First-principles data

Crystal	Symmetry	Case	Functional	Remark	Result
LiBa2CuSb2	P-6m2	-	rSCAN	-	calculated direct gap Eg,dir 0.760 eV
Ca4OS3	Pmn2_1	[100], [010] shear strain component = +2.4%	PBE0	-	calculated direct gap Eg,dir 4.581 eV; strain energy 0.191 meV per atom; τ 0.102 GPa
TiSn2S3Se3	P3m1	-	r2SCAN0	doubtful	calculated direct gap Eg,dir 1.997 eV
ordered Cd0.5Hg0.5S	P-4m2	pressurized to 8 GPa	WC	-	calculated direct gap Eg,dir 0.248 eV